Computed values

PBEsol gives Si: the Si(001) surface with 2 N and 2 H added, structure ed070d an energy relative to the starting structure of 0.53 eV.